Computed values

formula, space group, case, theory, volume [Å³ per atom]
Mg2ZnO3, Immm, at 4 GPa, rigid-ion Morse (force field), 9